Within GGA-PBEsol, the band of the bend of CH bonded to two C and Hf (the 2nd highest in wavenumber of 6 such; one mode per cell) at the reacting site before the step O-H* + (O)2Hf(C5H5)(NMe2)* → (O)3Hf(C5H5)* + HNMe2 (earlier: HfCp(NMe2)3 binds at O-H and loses NMe2 as HNMe2, then the grafted group loses NMe2 as HNMe2 to another O-H) on a-SiO2 (4.1 OH/nm²) (lateral cell size 1.5 nm²) (remark: not checked against measurements; one small patch, and a learned potential made the glass) is found to have an out-of-plane IR intensity per cell of 0.0 km/mol.

An O atom (bonded to 1 Ga and 2 Zn; 2.82 Å from the defect) at an O vacancy holding one H (charge -1; as H on metal; the missing O was bonded to 2 Ga and 2 Zn; nearest metals Ga at 1.7 Å, Zn at 2.1 Å, Ga at 2.3 Å, Zn at 2.4 Å and Zn at 2.8 Å) in a-GaZnO (Ga:Zn = 1:1) was studied in HSE06 on r2SCAN geometries (remark: such values missed their lab check; a learned potential made the glass; it may ionize in a larger cell; metals trap two of the electrons), where its ¹⁷O quadrupolar coupling constant C_Q equals 5.66 MHz.

Within optB88-vdW on rev-vdW-DF2 geometries, an ordered monolayer of the thiol C11H25NS (R-SH → RS* + ½ H2, R = 11-aminoundecyl) on bare (111)-oriented silver surface (areal density 5.56 nm⁻², 2-molecule supercell) (remark: not checked against measurements; noisy by about 0.05 eV) is found to have a work function of the unfunctionalized surface of 4.79 eV.

Within r2SCAN+rVV10, the reaction Zn-O + NH3 → Zn-NH2 + H-O of one molecule with one Zn-O bond in glassy InGaZnO4 (typical 2.01 Å Zn–O bond, attacked Zn bonded to 4 O, leaving O to 2 Zn and 2 In at angles 107°, 118°, 127° to the bond, in the product) (remark: a learned potential made the glass; other bonds change too; the molecule falls apart with next to no barrier) is found to have a Bader charge on the attacked Zn atom of 1.25 e, a Bader charge of the leaving oxygen of -1.29 e, a Bader charge on the N atom of the molecule of -1.37 e and a Bader charge on the transferred H atom of 0.61 e.

single V atom on freestanding 1H-WS2 monolayer with two adjacent S column vacancies (four S atoms missing) (at its adsorption site) was studied in r2SCAN+rVV10, where its QTAIM charge of V equals 0.85 e, its m_Hirshfeld(V) equals 0.98 μ_B, its M_tot equals 1 μ_B, its shortest V-S distance equals 2.41 Å and its shortest V-W distance equals 2.43 Å.

Within r2SCAN-D4//ωB97X-D3(BJ), the gas-phase dissociative ionization e⁻ + LaCl3(py) → LaCl2(py)⁺ (rearranged) + Cl + 2 e⁻ (py: pyridine) (remark: not checked against measurements) is found to have a thermochemical threshold at 0 K of 10.37 eV.

F on O's site next to Y on Hf's site in HfZrO4 [Pc] (polar orthorhombic phase, Hf and Zr in alternate (001) planes, charge +1, spin 1/2, on the O site with 2 Hf and 1 Zr at a mean 2.11 Å, about C1 symmetry, nucleus: Zr with 7 O at 2.09 to 2.26 Å, 2.12 Å from the atom with the most spin) was studied in HSE (remark: a lower, rearranged state exists; the isotropic part lacks core polarization), where its ⁹¹Zr anisotropic hyperfine coupling constant b (A∥ = a + 2b) equals 0.37 MHz.

Within rev-vdW-DF2, MoOCl4* → MoOCl3* + Cl* on O-precovered, Si-terminated Mo3Si(110) (14.8 O/nm²) (simulation cell of 1.35 nm² in the surface plane) (remark: the layer has a lower arrangement that the search missed; the surface itself rearranges; the layer rearranges into a higher form than its reference, and a lower one may exist) is found to have a r(Mo···Cl) of the scissile bond in the transition structure of 3.28 Å, a rigid-slab imaginary frequency at the first-order saddle point, given as a positive number of 20 1/cm, a net adsorbate charge at the transition state from Bader analysis of -1.41 e and a zero-point energy contribution to the forward activation barrier of -0.01 eV.

Within GGA-PBEsol, diffusion of the pair of substitutional Mo and a vacancy on Ti sites along the (131) twin boundary in C54 TiSi2 (conventional cell with a the shortest and c the longest edge) (remark: not checked against measurements) is found to have a segregation energy of the defect from the TiSi2 lattice interior (negative = trapped at the boundary) of -1.05 eV.

Within HSE06 on r2SCAN geometries, an O atom (bonded to 1 Ga and 3 Zn; 3.27 Å from the defect) at interstitial H (charge -1; as a hydroxyl; nearest metals Zn at 2.2 Å, Zn at 2.4 Å, Zn at 2.5 Å, Zn at 2.6 Å and Zn at 2.7 Å) in a-GaZnO (Ga:Zn = 1:2) (remark: such values missed their lab check; a learned potential made the glass; metals trap two of the electrons, and in HSE06 such forms are almost never as stable as charge +1; includes a lasting rearrangement of the glass) is found to have a ¹⁷O quadrupolar coupling constant C_Q of -2.41 MHz.

Within RPBE, a regular In-O bond near the interface of Al2O3 on cation-terminated In0.5Ga0.5As(001) (0.5 Å into the amorphous Al2O3 from interface 1, the upper cation-terminated (001) face of In0.5Ga0.5As against Al2O3, total charge 0, reaction: among the atoms of In-O + H2, a step that breaks As-In, As-In, Ga-O, In-O and H-H and forms In-O, In-O, Ga-H and O-H) (remark: one path at one site in one model; a more direct path may be much lower; not checked against measurements) is found to have a transition-state energy relative to the isolated neutral site and gas-phase H2 of 1.35 eV.

gaseous GaMe2(hmds) (name: (bis(trimethylsilyl)amido)dimethylgallium) was studied in binary-encounter-Bethe (BEB) theory on G0W0 levels//ωB97X-D3(BJ) (remark: this method missed its lab check), where its peak total electron-impact ionisation cross-section equals 38.2 Å².

Within harmonic transition-state theory on RPBE//rev-vdW-DF2, the reaction Mo(C6H6)2* → Mo(cyclo[CCHCHCHCHCH])(C6H6)* + H* on Mo(321) precovered with 10.8 O per nm² (1.67 nm² cell) (remark: includes a transfer of charge that depends on the cell, and is probably overstated; an adsorbed state may be short-lived; it may split as it lands; may be too fast, as any rise to the separated fragments isn't counted) is found to have a 200 °C forward rate constant, log10(k/s⁻¹) of 0.5, a 300 °C forward rate constant, log10(k/s⁻¹) of 2.6 and a 400 °C forward rate constant, log10(k/s⁻¹) of 4.0.

Within TASK on r2SCAN geometries, GaN (P63mc) with Sn on 2.78% of the N sites (1.2×10²¹ cm⁻³) (periodic array of neutral dopants, at the undoped r2SCAN lattice, no spin-orbit coupling) (remark: not checked against measurements) is found to have a calculated mean energy of the majority-spin Sn p level in the gap above the valence band edge of 1.42 eV, a calculated E − EV at the bottom of the majority-spin Sn p gap level of 1.01 eV, a calculated top of the majority-spin Sn p level in the gap above the valence band edge of 1.87 eV, an occupancy of the majority-spin Sn p level in the band gap of 100 % and a percentage of the majority-spin Sn p in-gap level residing on the Sn atom of 34 %.

The recoil ejection of Al(OH) from the surface of hydroxylated α-Al2O3(0001), with 5.1 terminal OH and 5.1 bridging OH per nm² (14.98 eV of recoil energy imparted along the outward normal to the entire Al(OH) moiety, attached via 3 Al–O bonds with its Al lying 2.31 Å beneath the topmost atom, 1.37 nm² simulation cell, 0 K, single run) was studied in r2SCAN molecular dynamics, where its maximum atomic displacement in the slab as the Al(OH) clears the surface equals 0.54 Å.

Within RPBE//rev-vdW-DF2, the reaction Cu(dmap)2* → Cu(dmap)* + dmap* on Al/Cu-terminated θ-CuAl2(101) (dmap: 1-dimethylamino-2-propoxide) (remark: a bond is so stretched that an adsorbate may be little more than its pieces; it probably has a faster way to split) is found to have an activation energy from the adsorbed reactant of 0.31 eV.